{"compound": "Sc2O3", "space_group": "C2/m", "system": "no spin", "method": "DFT (r2SCAN)", "crystallographic density D_x [g cm⁻³]": 3.81, "atomisation energy per atom [eV atom⁻¹]": 7.09, "expt.": "Sc2O3 (Ia-3): cohesive energy = 7.07 eV per atom (heats of formation); Sc2O3 (body-centred cubic, Ia-3): density = 3.864 g/cm³"}